Simulation summary

We ran hybrid DFT (HSE06) on Mo3Nb (Immm, orthorhombic) and found that its density of states within about 0.4 eV of the Fermi energy is 0.421 states/eV per atom.

We ran DFT (r2SCAN) on GaIn2P3 (C2/m, monoclinic) and found that its mean atomic volume is 19.5 Å³ per atom.

When a neutral Mn-on-Ga antisite in Hf2Mn3Ga (R-3m) (24-atom cell) is calculated with HSEsol, the density of states within about 0.4 eV of the Fermi energy is 0.543 states/eV per atom, the spin polarization near the Fermi level is -24.52 % and the largest local spin magnetic moment μ_spin is 3.344 Bohr magnetons.

We ran r2SCAN+D3(BJ)-ATM on a neutral aluminum-on-phosphorus antisite defect (site 2 of 4) in AlGa5P6 (Pmm2, orthorhombic) (24-atom cell) (remark: doubtful: the moment doesn't fit the electron count, so bands are partly filled on this k-mesh) and found that its total spin magnetic moment of the cell is 0.778 Bohr magnetons and its largest local spin magnetic moment μ_spin is 0.111 Bohr magnetons.

When tungsten-site niobium in WNa2O4 (I41/amd, tetragonal) (1 in 4) is calculated with DFT (r2SCAN), the total spin magnetic moment of the cell is 1 Bohr magnetons and the largest local spin magnetic moment μ_spin is 0.201 Bohr magnetons.

When ordered MgHf0.5Ti1.5O5 (Cm, monoclinic) is calculated with DFT (r2SCAN), the E_form is -3.33 eV/atom.

We ran hybrid DFT (HSE06) on a neutral indium-on-aluminum antisite defect in ordered In0.5Al0.5P0.25As0.75 (P-4m2, tetragonal) (32-atom cell) and found that its average outward displacement of the defect's nearest neighbors is 0.132 angstrom and its largest host-atom relaxation distance is 0.134 angstrom.

We ran DFT (r2SCAN) on tellurium-site sulfur (3-fold site) in Sb4Te3 (R-3m, rhombohedral) (16.7% S) and found that its a-axis lattice constant is 4.270 angstrom, its unit-cell parameter c is 42.84 angstrom, its ⟨d⟩ from the doped site to its 3 NNs is 2.754 angstrom and its ΔV/V (per-atom volumes) is -3.364 %.